{"formula": "otherwise H-covered Si(110)", "case": "reaction GeCl4(g) → GeCl3* + Cl* (dissociative adsorption) at two bonded surface atoms (bare Si and bare Si), 1.25 nm² cell", "xc": "HSE06-D3(BJ)//r²SCAN+rVV10 with a CCSD(T) cluster correction", "remark": "r2SCAN+rVV10 missed its lab check on barriers", "energy barrier measured from the adsorbed state [eV]": 0.23, "apparent activation energy (TS relative to the separated reactants) [eV]": -0.23, "backward reaction barrier [eV]": 2.83, "Ea,overall (largest energy increase from any state to a later one) [eV]": 0.23}
{"formula": "WOCl₄ + CH₃OH → WO(CH₃O)Cl₃ + HCl (gas-phase protonolysis)", "xc": "transition-state theory with Eckart tunneling on PBE0-D3(BJ)//ωB97X-D3(BJ)", "remark": "the same calculation in ωB97M-V missed its lab check on rates", "common logarithm of the high-pressure limiting rate coefficient in cm³ molecule⁻¹ s⁻¹ at 100 °C": -13.8, "common logarithm of the high-pressure limiting rate coefficient in cm³ molecule⁻¹ s⁻¹ at 200 °C": -13.8, "common logarithm of the high-pressure limiting rate coefficient in cm³ molecule⁻¹ s⁻¹ at 300 °C": -13.8, "common logarithm of the high-pressure limiting rate coefficient in cm³ molecule⁻¹ s⁻¹ at 400 °C": -13.8}
{"formula": "amorphous In-Ga-Zn oxide (In:Ga:Zn = 4:1:1)", "case": "H on metal at an O vacancy holding one H (charge +1)", "xc": "HSE06 on r²SCAN geometries", "remark": "such values missed their lab check, which had only other elements; a learned potential made the glass; some sites include a lasting rearrangement of the glass", "site-averaged ²H NMR quadrupolar coupling magnitude C_Q (12 sites) [MHz]": 0.044, "minimum magnitude of the ²H quadrupolar coupling constant C_Q over 12 sites [MHz]": 0.016, "largest absolute ²H quadrupole coupling constant C_Q among 12 sites [MHz]": 0.080, "1σ spread in the magnitude of C_Q(²H) across 12 sites [MHz]": 0.020}
{"formula": "a-InZnO (In:Zn = 1:5)", "case": "Zn atom (bonded to 4 O; 3.89 Å from the defect) at an O vacancy (charge +2; the missing O was bonded to 4 Zn; nearest metals Zn at 1.9 Å, Zn at 2.0 Å, Zn at 2.1 Å, Zn at 2.5 Å and Zn at 2.9 Å)", "xc": "HSE06 on r²SCAN geometries", "remark": "such values missed their lab check; a learned potential made the glass", "zinc-67 quadrupolar coupling C_Q [MHz]": 22.8}
{"formula": "electron-attachment-induced cleavage of vapor-phase SiHFClI into neutral SiFClI and the atomic hydrogen anion", "xc": "ωB97M-V//ωB97X-D3(BJ)", "remark": "not checked against measurements", "0 K thermochemical threshold energy [eV]": 3.11}
{"formula": "α-gallium oxide", "sg": "R3̄c, No. 167", "case": "Nb_Ga", "xc": "HSE06", "spectral width of the emission at T = 300 K (h⁺ capture, initial q = +1) [eV]": 0.73}
{"formula": "interstitial O₂ in low-density a-InGaZnO₄ (5.53 g/cm³)", "case": "site next to a void, relaxing at q = 0 to triplet O₂ with no O–metal bonds", "xc": "HSE06", "remark": "a learned potential made the glass; not checked against measurements, and a related check on crystals missed; one site in one model; includes a lasting rearrangement of the glass", "(0/2-) level's depth below the conduction band minimum [eV]": 0.72, "(0/-) level's depth below the conduction band minimum [eV]": 1.10, "(-/2-) level's depth below the conduction band minimum [eV]": 0.35}
{"formula": "gas-phase addition of H₂O to OsO₄ to form OsO₃(OH)₂", "xc": "transition-state theory with Eckart tunneling on PBE0-D3(BJ)//ωB97X-D3(BJ)", "remark": "not checked against measurements; may be far slower at low pressure", "common logarithm of the high-pressure limiting rate coefficient in cm³ molecule⁻¹ s⁻¹ at 100 °C": -27.8, "common logarithm of the high-pressure limiting rate coefficient in cm³ molecule⁻¹ s⁻¹ at 200 °C": -24.7, "common logarithm of the high-pressure limiting rate coefficient in cm³ molecule⁻¹ s⁻¹ at 300 °C": -22.6, "common logarithm of the high-pressure limiting rate coefficient in cm³ molecule⁻¹ s⁻¹ at 400 °C": -21.1}